The reaction [C4H9S]* + AlMe3 → Me* + [C4H9S]AlMe2 (AlMe3 = trimethylaluminium) at a full inhibitor layer of butanethiol (bound by BuSH → C4H9S* + ½ H2; 5.7 per nm²) on clean Ru(0001) (1.57 nm² periodic slab model) was studied in optB88-vdW//r2SCAN+rVV10 (remark: not checked against measurements), where its reaction energy before product desorption, relative to the separated reactants equals 1.31 eV and its reaction energy from the separated reactants to the separated products equals 2.15 eV.

Within r2SCAN meta-GGA, an In atom (with a share of the trapped electrons; neighbours O at 2.14, 2.16 and 2.19 Å; nearest metal Zn at 2.57 Å; 2.28 Å from the defect) at an O vacancy (charge 0; the missing O was bonded to 1 In, 1 Ga and 2 Zn; nearest metals Zn at 2.1 Å, Ga at 2.2 Å, In at 2.3 Å, Zn at 2.4 Å and Zn at 3.0 Å) in a-InGaZnO4 at a low density of 4.75 g/cm³ (remark: a learned potential made the glass) is found to have a defect-induced increase in the s-electron population of the atom's sphere of 0.21.

The recoil ejection of O from the surface of rearranged form of amorphous SiO2 with OH (O atom 1.59 Å below the topmost atom, with 2 O-Si bonds to the surface, 12.58 eV recoil along the outward surface normal, 1.45 nm² cell, 0 K, single trajectory) was studied in r2SCAN molecular dynamics (remark: a learned potential made the glass), where its F_restoring on O at t = 4.5 fs equals 6.50 eV/Å, its F_restoring on O at t = 9.73 fs equals 7.38 eV/Å, its F_restoring on O at t = 15.32 fs equals 4.39 eV/Å, its F_restoring on O at t = 23.79 fs equals 1.74 eV/Å, its F_restoring on O at t = 32.79 fs equals 1.17 eV/Å and its F_restoring on O at t = 44.79 fs equals 0.49 eV/Å.

Cd_{Si} in 4H-CSi (P6_3mc) (hexagonal Si site, spin moment 3 μB in charge state +1 and 2 μB in charge state 0) was studied in DD-r2SCAN (remark: such values missed their lab check), where its vertical emission energy for radiative electron capture at charge state +1 equals 2.56 eV, its E_opt (vertical), electron photoionization to the conduction band from charge 0 equals 3.13 eV, its vertical emission energy for radiative capture of a hole by the defect in charge state 0 equals 0.37 eV and its vertical photoionization energy for hole emission from charge state +1 equals 0.94 eV.